Calculated properties

## GaAl3Sb3As (Pmm2), -0.75% biaxial strain in the (100) plane
r2SCAN meta-GGA results
strain-induced change in total energy: 1.241 meV per atom
average in-plane stress (tensile positive): -0.965 GPa